amorphous InGaZnO4 with 6.9 OH per nm², surface Zn atom (bonded to 4 O, and to O of the adsorbate; 2.4 Å below the adsorbate-free surface's top heavy atom) beside the adsorbed product of the step O-AlCl2* + H2O → O-AlCl(OH)* + HCl (earlier: AlCl3 monomer binds at O-H and loses Cl as HCl), coverage 0.86 per nm²
functional: r2SCAN ΔSCF on r2SCAN+rVV10 geometries
remark: its lab check passed, but had no case like this; one small patch, and a learned potential made the glass; the surface is metastable, as it has a lower form; the product may have lower forms
core-level Zn 2p3/2 binding-energy shift (relative to the substrate's own line): -0.10 eV
initial-state part of the Zn 2p3/2 shift (relative to the substrate's own line): -0.46 eV
final-state (screening) part of the Zn 2p3/2 shift (relative to the substrate's own line): 0.36 eV